r²SCAN with half a core hole run on non-crystalline InGaZnO₄ formed by cooling at 3 kelvin per picosecond, hydroxyl's O at interstitial H (charge +1) (remark: such values missed their lab check; a learned potential made the glass; most sites include a lasting rearrangement of the glass) finished: mean O K-edge XAS centroid shift over 15 sites, relative to the same atom in the defect-free structure = 1.42 eV, defect-induced shift of the O K-edge XAS centroid for the same atom (lowest of 15 sites) = 0.99 eV, shift of the intensity-weighted mean energy of the oxygen K-edge absorption from the same atom's defect-free value, maximum over 15 sites = 1.90 eV, 1σ scatter of the O K-edge XAS center-of-gravity shift over 15 sites = 0.25 eV